| compound | space group | system | functional | remark | result | lab value |
|---|---|---|---|---|---|---|
| CuGaS2 | Cc | - | DFT (PBEsol) | doubtful: it relaxed to a cell whose proportions differ from the given one's by over 8% | Debye temperature derived from elastic moduli 368.4 K | CuGaS2 (I-42d): Debye temperature 356 K (limit T to 0 K) |
| ordered Ta0.5Nb0.5N | P-62m | - | DFT (PBEsol) | - | cell volume per atom 10.6 Å³ per atom | - |
| LiO8 | C2 | -2.4% biaxial strain in the (001) plane | DFT (PBEsol) | - | average DOS within approximately ±0.2 eV of the Fermi level 0.243 states/eV per atom; E(ε) − E(0) 3.528 meV/atom; average in-plane stress (tensile positive) -2.556 GPa | - |
| ZrTi2TaGe2 | P4mm | - | optPBE-vdW | - | cell volume per atom 17.4 Å³ per atom | - |